Simulation summary

Task: estimate the harmonic transition-state theory on RPBE//rev-vdW-DF2 result for the reaction Co(iPr-amd)2* → Co(CH3CH(CH3)NC(CH2)NCH(CH3)CH3)(iPr-amd)* + H* on Si-terminated CoSi2(111) precovered with 4.0 I per nm² (1.49 nm² cell, iPr-amd: N,N'-diisopropylacetamidinate) (remark: may be too fast, as any rise to the separated fragments isn't counted; may be bound too weakly, as this method favours another spin; the reactant is unbound in this method, so this means little).
Answer: log10 of the forward rate constant in s⁻¹ (200 °C) -11.2, log10 of the forward rate constant in s⁻¹ (300 °C) -7.2 and log10 of the forward rate constant in s⁻¹ (400 °C) -4.3

Q: What does harmonic transition-state theory on rev-vdW-DF2 give for the reaction Al(CH3CH(CH2)CH3)2(MeCp)* → Al(CH3CH(CH2)CH3)(MeCp)* + CH3CH(CH2)CH3* on Al-terminated D023-ZrAl3(110) (remark: this method missed its lab check on barriers)?
A: The log10 of the forward rate constant in s⁻¹ (200 °C) is 12.1, the log10 of the forward rate constant in s⁻¹ (300 °C) is 12.3, the log10 of the forward rate constant in s⁻¹ (400 °C) is 12.3, the log10 of the backward rate constant in s⁻¹ (300 °C, per site at unit coverages) is 6.1 and the log10 of the reaction probability per collision from the gas (300 °C) is 0.0.

Task: estimate the harmonic transition-state theory on r2SCAN+rVV10//rev-vdW-DF2 result for the reaction Mo(C6H6)(CO)3* → Mo(C6H6)(CO)2* + CO* on Mo(110) precovered with 1.7 C6H6 per nm² (1.75 nm² cell) (remark: the same calculation in rev-vdW-DF2 missed its lab check on clean surfaces' barriers; the barrier may be too high, as the path starts above the reactants' lowest state; may be too fast, as any rise to the separated fragments isn't counted).
Answer: log10 of the forward rate constant in s⁻¹ (200 °C) 5.3, log10 of the forward rate constant in s⁻¹ (300 °C) 6.6, log10 of the forward rate constant in s⁻¹ (400 °C) 7.6 and log10 of the reaction probability per collision from the gas (300 °C, if the layer doesn't block it) 0.0

Q: What does harmonic transition-state theory on rev-vdW-DF2 give for the reaction Rh(C2H4)2(Cp)* + O* → Rh(cyclo[CCHCHCHCH])(C2H4)2* + OH* on Rh(100) (remark: this method missed its lab check on barriers; an adsorbate's ring lies on the surface, and has nearly left its metal)?
A: The log10 of the forward rate constant in s⁻¹ (200 °C, per site at unit coverages) is 2.0, the log10 of the forward rate constant in s⁻¹ (300 °C, per site at unit coverages) is 3.8, the log10 of the forward rate constant in s⁻¹ (400 °C, per site at unit coverages) is 5.0 and the log10 of the backward rate constant in s⁻¹ (300 °C, per site at unit coverages) is -1.6.

Task: estimate the harmonic transition-state theory on RPBE//rev-vdW-DF2 result for the reaction CH2CCHNCH2* → CH2CCHNCH* + H* on Al/Cu-terminated θ-CuAl2(101).
Answer: log10 of the forward rate constant in s⁻¹ (200 °C) 2.4, log10 of the forward rate constant in s⁻¹ (300 °C) 4.3, log10 of the forward rate constant in s⁻¹ (400 °C) 5.7, log10 of the backward rate constant in s⁻¹ (300 °C, per site at unit coverages) 7.6 and log10 of the reaction probability per collision from the gas (300 °C) -3.0

Q: What does harmonic transition-state theory on optB88-vdW//rev-vdW-DF2 give for the bond scission H2O(a) → OH(a) + H(a) on Ru(10-15) with an ethylbenzene adlayer of 1.8 molecules/nm² (1.69 nm² cell, PhEt: ethylbenzene) (remark: the same calculation in rev-vdW-DF2 missed its lab check on clean surfaces' barriers)?
A: The log10 of the forward rate constant in s⁻¹ (200 °C) is 7.4, the log10 of the forward rate constant in s⁻¹ (300 °C) is 8.4, the log10 of the forward rate constant in s⁻¹ (400 °C) is 9.0 and the log10 of the backward rate constant in s⁻¹ (300 °C, per site at unit coverages) is 0.2.

Task: estimate the harmonic transition-state theory on rev-vdW-DF2 result for the reaction Ru(EtCp)2* → Ru(EtCp)* + (EtCp)* on Al-terminated RuAl(100) precovered with 2.5 CH3 per nm² (1.61 nm² cell) (remark: this method missed its lab check on clean surfaces' barriers; the saddle has no imaginary mode on a rigid slab; DFT didn't follow the whole path; may be too fast, as any rise to the separated fragments isn't counted).
Answer: log10 of the forward rate constant in s⁻¹ (200 °C) -11.4, log10 of the forward rate constant in s⁻¹ (300 °C) -7.3, log10 of the forward rate constant in s⁻¹ (400 °C) -4.4 and log10 of the reaction probability per collision from the gas (300 °C, if the layer doesn't block it) -16.0

Task: estimate the harmonic transition-state theory on rev-vdW-DF2 result for the reaction SiH2Cl2* → SiHCl2* + H* on Si-terminated PtSi(011) (axes b < a < c) precovered with 15.8 Si per nm² (periodic surface cell of 1.58 square nanometres) (remark: this method missed its lab check on clean surfaces' barriers; the search may have missed a lower arrangement of the layer).
Answer: log10 of the forward rate constant in s⁻¹ (200 °C) 5.2, log10 of the forward rate constant in s⁻¹ (300 °C) 6.3, log10 of the forward rate constant in s⁻¹ (400 °C) 7.0 and log10 of the reaction probability per collision from the gas (300 °C) -6.1

Task: estimate the harmonic transition-state theory on rev-vdW-DF2 result for Ir(CH2CHCH2)3* + O* → Ir(CH2CHCH2)2(CH2CHCH)* + OH* on Ir(111) predosed to 7.4 O per nm² (periodic surface cell of 1.61 square nanometres) (remark: this method missed its lab check on clean surfaces' barriers; the barrier may be far too high, as the path may not begin at the reactant's lowest pose; may be too fast, as any rise to the separated fragments isn't counted).
Answer: log10 of the forward rate constant in s⁻¹ (200 °C, per site at unit coverages) -0.2, log10 of the forward rate constant in s⁻¹ (300 °C, per site at unit coverages) 2.1 and log10 of the forward rate constant in s⁻¹ (400 °C, per site at unit coverages) 3.7

Task: estimate the harmonic transition-state theory on optB88-vdW//rev-vdW-DF2 result for the surface reaction CH3N(CH3)CH2C(CH3)O* → CH3N(CH3)CHC(CH3)O* + H* over η2-CuAl(001) (Al/Cu termination, b < c < a setting) (remark: the same calculation in rev-vdW-DF2 missed its lab check on barriers; a much lower path may exist).
Answer: log10 of the forward rate constant in s⁻¹ (200 °C) 1.3, log10 of the forward rate constant in s⁻¹ (300 °C) 3.6, log10 of the forward rate constant in s⁻¹ (400 °C) 5.2, log10 of the backward rate constant in s⁻¹ (300 °C, per site at unit coverages) 3.7 and log10 of the reaction probability per collision from the gas (300 °C) 0.0

Q: What does harmonic transition-state theory on RPBE//rev-vdW-DF2 give for the reaction Ni(dmap)2* → Ni(dmap)* + dmap* on Al/Ni-terminated NiAl(110) precovered with 7.3 CH3 per nm² (1.64 nm² cell, dmap: 1-dimethylamino-2-propoxide) (remark: only an estimate, as no saddle converged; may be too fast, as any rise to the separated fragments isn't counted; DFT didn't follow the whole path; the reactant is unbound in this method, so this means little)?
A: The log10 of the forward rate constant in s⁻¹ (200 °C) is -18.7, the log10 of the forward rate constant in s⁻¹ (300 °C) is -13.2 and the log10 of the forward rate constant in s⁻¹ (400 °C) is -9.4.

Q: What does harmonic transition-state theory on RPBE//rev-vdW-DF2 give for the reaction Al(CH3CH(CH2)CH3)2(Me-amd)* → Al(CH3CH(CH2)CH3)(Me-amd)* + CH3CH(CH2)CH3* on Al-terminated Ni2Al3(10-11) (Me-amd: N,N'-dimethylacetamidinate) (remark: the barrier may be too low, as DFT didn't follow the whole path)?
A: The log10 of the forward rate constant in s⁻¹ (200 °C) is 5.3, the log10 of the forward rate constant in s⁻¹ (300 °C) is 6.6, the log10 of the forward rate constant in s⁻¹ (400 °C) is 7.5, the log10 of the backward rate constant in s⁻¹ (300 °C, per site at unit coverages) is -3.5 and the log10 of the reaction probability per collision from the gas (300 °C) is -13.1.

Q: What does harmonic transition-state theory on RPBE//rev-vdW-DF2 give for the reaction Ti(N(CH3)2)3(Cp)* → Ti(cyclo[CCHCHCHCH])(N(CH3)2)3* + H* on Si-terminated C54-TiSi2(111) precovered with 2.8 (Cp) per nm² (periodic surface cell of 1.82 square nanometres) (remark: may be too fast, as any rise to the separated fragments isn't counted; the reactant is unbound in this method, so this means little)?
A: The log10 of the forward rate constant in s⁻¹ (200 °C) is -21.3, the log10 of the forward rate constant in s⁻¹ (300 °C) is -15.8 and the log10 of the forward rate constant in s⁻¹ (400 °C) is -11.9.